LAK on r2SCAN geometries run on reduced-density amorphous InGaZnO4 (ρ = 5.53 g cm⁻³), O atom (bonded to 1 In and 3 Zn; 3.32 Å from the defect) at an O vacancy holding one H (charge -1; as H on metal; the missing O was bonded to 2 In and 1 Zn; nearest metals In at 2.0 Å, In at 2.1 Å, Zn at 2.7 Å, Zn at 3.5 Å and In at 3.6 Å) (remark: such values missed their lab check; a learned potential made the glass; it may ionize in a larger cell; metals trap two of the electrons, and in HSE06 such forms are almost never as stable as charge +1) finished: C_Q(¹⁷O) = 1.91 MHz